[rev-vdW-DF2] Sn3S3Se2Te in #156, biaxial ε∥ = +1.6%, (0001) plane (remark: doubtful: the average over energy may be far from the value at the Fermi level itself, and can even change the other way): density of states N(E) averaged over approximately EF ± 0.2 eV = 0.178 states/eV per atom